Calculated properties

formula, space group, experiment, method, result
Zn4Se3O, #215, -, GGA-PBEsol, crystallographic density Dx 5.525 g/cm3; average nearest-neighbor distance 2.194 Å; length of lattice vector a 5.367 Å; mean Se–neighbor distance (4 nearest neighbors) 2.428 Å; mean O–neighbor distance (4 nearest neighbors) 2.053 Å
TiTaNb2C4, #119, -, GGA-PBEsol, crystallographic density Dx 8.942 g/cm3; average nearest-neighbor distance 2.185 Å; length of lattice vector a 4.416 Å; lattice parameter c 8.810 Å; ⟨d⟩ from the Ti site to its 6 NNs 2.194 Å
B2 YAu, Pm-3m, "a = 3.559 Å (CsCl type, 298 K)", GGA-PBEsol, crystallographic density Dx 10.61 g/cm3; average nearest-neighbor distance 3.074 Å; length of lattice vector a 3.550 Å; ⟨d⟩ from the Au site to its 8 NNs 3.074 Å
TiVC2, #123, -, GGA-PBEsol, crystallographic density Dx 5.500 g/cm3; average nearest-neighbor distance 2.095 Å; length of lattice vector a 2.975 Å; lattice parameter c 4.190 Å; ⟨d⟩ from the V site to its 6 NNs 2.101 Å